First-principles data

Task: estimate the optB88-vdW result for Pd3Te8 (R-3, no. 148).
Answer: density of states within about 0.4 eV of the Fermi level 0.539 states/eV per atom

Q: What does DFT-HSE06 give for MgAg2SnSe4 (I-42m, no. 121) (+0.75% biaxial strain in the (110) plane)?
A: The computed smallest direct gap is 1.048 eV, the energy relative to the unstrained cell is 0.694 meV/atom and the mean in-plane stress, positive in tension is 0.551 GPa.

Q: What does DFT-PBEsol give for CuBGeS4 (I-4, no. 82)?
A: The volume is 17.5 Å³ per atom.

Task: estimate the DFT-r2SCAN result for Mg2Ni2Si3 (C2/m, no. 12) (+1% uniaxial strain along [100]).
Answer: density of states within about 0.2 eV of the Fermi level 0.281 states/eV per atom, energy relative to the unstrained cell 0.748 meV/atom and uniaxial stress, positive in tension 1.790 GPa

Q: What does GLLB-SC give for Sc3SbIn2F14 (Imm2, no. 44) (at 10 GPa)?
A: The computed band gap is 5.94 eV.

Q: What does DFT-PBEsol give for Ni5CuSi4 (P4/mmm, no. 123)?
A: The volume is 10.9 Å³ per atom.

Task: estimate the DFT-PBEsol result for Co5Al6 (Immm, no. 71).
Answer: elastic Debye temperature 624.7 K

Q: What does DFT-PBEsol give for Hf4IrRh3As4 (P-43m, no. 215) (remark: doubtful: the gap is so narrow that the bands may be inverted)?
A: The hole mass (harmonic mean over directions) is 0.197 m_e.

Q: What does MACE-MPA-0 (machine-learned potential) give for Ta3Nb2Ni (Cmmm)?
A: The lowest optical phonon at the zone centre (negative if imaginary) is 60.64 cm⁻¹.

Task: estimate the DFT (LDA) result for Co5Ni (Cmmm) (+0.8% uniaxial strain along [100]).
Answer: density of states within about 0.2 eV of the Fermi level 1.183 states/eV per atom, spin polarisation near the Fermi level -71.82 % and largest spin moment on one atom 1.612 μB

Task: estimate the vdW-DF3-opt2 result for InSbSTe2 (Cm).
Answer: computed band gap 0.00 eV

Task: estimate the optB88-vdW result for Sr3Sc2O6 (I4/mmm, no. 139) (+4.5% shear strain between [100] and [001]).
Answer: hole mass (harmonic mean over directions) 1.303 m_e, energy relative to the unstrained cell 4.538 meV/atom and shear stress 2.187 GPa

Task: estimate the HSE06+D3 result for FeO4 (I-42m, no. 121) (on the lattice of RuO4).
Answer: computed smallest direct gap 2.308 eV, shear modulus (Hill average) 2.27 GPa, Young's modulus (Hill average) 5.72 GPa, elastic constant C11 9.37 GPa, elastic constant C12 -0.51 GPa and elastic constant C13 2.48 GPa

Task: estimate the DFT-PBEsol result for IrNi3Cu4 (Cmm2, no. 35).
Answer: energy of formation 0.07 eV per atom

Task: estimate the DFT-PBEsol result for BaSrTe2O8 (P-3m1).
Answer: lowest optical phonon at the zone centre (negative if imaginary) -64.47 cm⁻¹

Task: estimate the HSE06@PBE result for a nanosheet of bismuth oxybromide (BiOBr).
Answer: ionization potential 7.93 eV